CuGe2Se4 [P-42m] / r2SCAN+rVV10 / electrons per atom (filled shells, Cu 3d): 9.7 / band centre from the Fermi level (filled shells, Cu 3d): -2.71 eV / electrons per atom (filled shells, Ge 4s): 1.5 / band centre from the Fermi level (filled shells, Ge 4s): -9.67 eV / electrons per atom (filled shells, Ge 4p): 2.2 / electrons per atom (filled shells, Se 4p): 4.4
La3CuIn3 [C2/m] / r2SCAN / electrons per atom (filled shells, In 5s): 1.2 / band centre from the Fermi level (filled shells, In 5s): -5.38 eV / electrons per atom (filled shells, In 5p): 2.3 / band centre from the Fermi level (filled shells, In 5p): -1.45 eV
BaCuRuF7 [Cc] / r2SCAN / electrons per atom (filled shells, F 2p): 5.7 / band centre from the valence band top (filled shells, F 2p): -5.21 eV
Y5Pd2Al [I4/mcm] / r2SCAN / electrons per atom (filled shells, Y 4d): 1.9 / band centre from the Fermi level (filled shells, Y 4d): -1.69 eV / electrons per atom (filled shells, Pd 4d): 9.3 / band centre from the Fermi level (filled shells, Pd 4d): -3.59 eV / electrons per atom (filled shells, Al 3p): 2.7 / band centre from the Fermi level (filled shells, Al 3p): -1.47 eV
Rb2TlBiO4 [I-4] / r2SCAN / electrons per atom (filled shells, Bi 6s): 1.6 / band centre from the valence band top (filled shells, Bi 6s): -8.86 eV / electrons per atom (filled shells, Bi 6p): 1.4 / band centre from the valence band top (filled shells, Bi 6p): -3.98 eV / electrons per atom (filled shells, O 2p): 5.0 / band centre from the valence band top (filled shells, O 2p): -2.83 eV
Th2IrBr2 [R-3m] / r2SCAN+rVV10 / electrons per atom (filled shells, Th 6d): 2.5 / band centre from the Fermi level (filled shells, Th 6d): -3.13 eV / electrons per atom (filled shells, Th 5f): 0.6 / band centre from the Fermi level (filled shells, Th 5f): -2.79 eV / electrons per atom (filled shells, Ir 5d): 7.8 / band centre from the Fermi level (filled shells, Ir 5d): -3.42 eV
Ta2Si [Pnma] / r2SCAN / electrons per atom (filled shells, Ta 5d): 4.1 / band centre from the Fermi level (filled shells, Ta 5d): -2.74 eV / electrons per atom (filled shells, Si 3p): 2.9 / band centre from the Fermi level (filled shells, Si 3p): -4.11 eV
La4FeOS6 [P63mc] / r2SCAN / electrons per atom (filled shells, La 5d): 1.5 / band centre from the valence band top (filled shells, La 5d): -3.25 eV / electrons per atom (filled shells, La 4f): 0.2 / band centre from the valence band top (filled shells, La 4f): -2.31 eV / electrons per atom (filled shells, Fe 3d): 6.3 / band centre from the valence band top (filled shells, Fe 3d): -3.11 eV